- tetragonal Ca$_{2}$K$_{2}$AsP (P$\bar{4}$m2): PBEsol c$_{33}$ 60.86 GPa, c$_{44}$ 8.71 GPa, VRH Poisson's ratio 0.318, longitudinal sound speed in the polycrystalline material 4.520 km/s, transverse acoustic velocity v$_{T}$ in polycrystalline form 2.336 km/s, Debye temperature (elastic) 247.9 K
- tetragonal ZnNiGe (P4/nmm): PBEsol formation energy -0.22 eV atom⁻¹
- monoclinic BaGe$_{2}$P$_{2}$ (C2/m): r2SCAN+rVV10 a-axis lattice constant 6.788 angstrom, b-axis length 3.921 angstrom, lattice parameter c 9.024 angstrom, density 4.921 g/cm^3, mean nearest-neighbour distance 2.656 angstrom, average distance between Ba and its 6 nearest neighbours 3.168 angstrom [measured: BaGe2P2 (P42mc): density = 4.6 g/cm³ (single crystal, measured density)]
- cubic SrKSb (F$\bar{4}$3m): LDA calculated lowest direct bandgap 1.441 eV
- tetragonal Ru$_{2}$Sc$_{3}$Mg (P4/mmm): vdW-DF-cx volume 18.6 A^3/atom
- orthorhombic AgNa$_{2}$Cl$_{3}$ (Immm): SevenNet-l3i5+D3(BJ) (machine-learned potential) formation energy -1.47 eV atom⁻¹
- Ti4CN3 (P-3m1): PBEsol calculated bandgap 0.00 eV
- hexagonal AgCuNb (P6$_{3}$/mmc): HSE06 calculated bandgap 0.00 eV
- LaAuZn2Ga (F222): AM05 D(E) averaged from about 0.4 eV below to about 0.4 eV above E$_{F}$ 0.614 states/eV per atom
- rhombohedral CaSrRbO$_{6}$I (R3): HSE06 calculated bandgap 4.47 eV
- monoclinic AuAgS$_{2}$ (C2/m), +2% uniaxial strain along [100]: rVV10 (remark: without LO-TO splitting) highest optical phonon frequency at Γ 304 cm^-1
- orthorhombic Rh$_{2}$Y$_{2}$Mg (Immm): MACE-MPA-0 (machine-learned potential) lowest q = 0 optical phonon frequency ν$_{opt}$ (minus sign if imaginary) 90.65 cm^-1
- tetragonal Ga$_{2}$AlGe (P4/mmm): r2SCAN calculated bandgap 0.00 eV
- La3YO (Pm-3m): PBEsol lowest q = 0 optical phonon frequency ν$_{opt}$ (minus sign if imaginary) 91.27 cm^-1
- cubic chromium monocarbide (Fm$\bar{3}$m), +0.8% biaxial strain in the (110) plane: r2SCAN density 5.956 g/cm^3, mean nearest-neighbour distance 2.068 angstrom, minimum distance from Cr to its nearest neighbors 2.068 angstrom, maximum distance from Cr to its first-shell neighbors 2.086 angstrom, strain along the (110) plane normal -0.872 %
- rhombohedral Bi$_{2}$BaSe$_{4}$ (R$\bar{3}$m), on the lattice of BaBi2S4: HSE12 calculated bandgap 1.21 eV
- cubic GaBeB (F$\bar{4}$3m): vdW-DF2 (remark: without LO-TO splitting) highest optical phonon frequency at Γ 389 cm^-1
- orthorhombic TlPd$_{5}$ (Cmmm): PET-OMat-S (machine-learned potential) formation energy -0.14 eV atom⁻¹
- trigonal Zr$_{3}$STe$_{5}$ (P3m1): HSE06 D(E) averaged from about 0.2 eV below to about 0.2 eV above E$_{F}$ 0.136 states/eV per atom
- trigonal MgCa$_{2}$Se$_{3}$ (P$\bar{3}$m1): SCAN formation energy -1.98 eV atom⁻¹
- RbY2TlSe4 (P-6m2): r2SCAN lowest q = 0 optical phonon frequency ν$_{opt}$ (minus sign if imaginary) 36.51 cm^-1, average lattice thermal conductivity at room temperature 1.586 W/m-K, lattice thermal conductivity perpendicular to the c axis at room temperature 2.032 W/m-K, c-axis lattice thermal conductivity at room temperature 0.694 W/m-K, mean κ$_{lat}$ of the monoisotopic crystal at room temperature 1.598 W/m-K
- rhombohedral IrPd$_{3}$GeSi$_{3}$ (R3): r2SCAN+rVV10 D(E) averaged from about 0.2 eV below to about 0.2 eV above E$_{F}$ 0.315 states/eV per atom
- rhombohedral MoNiF$_{6}$ (R$\bar{3}$): LDA (remark: doubtful: it relaxed to a cell whose proportions differ from the given one's by over 8%; without LO-TO splitting) highest optical phonon frequency at Γ 597 cm^-1
- orthorhombic PbRb$_{2}$O$_{3}$ (Cmc2$_{1}$): PBEsol (remark: without LO-TO splitting) highest optical phonon frequency at Γ 578 cm^-1